* BeCd5Te6 (P3m1): DFT-r2SCAN orientationally averaged effective hole mass (harmonic average) 0.285 mₑ
* rhombohedral TiAlO3 (No. 160): rSCAN (remark: doubtful) orientationally averaged effective hole mass (harmonic average) 5.101 mₑ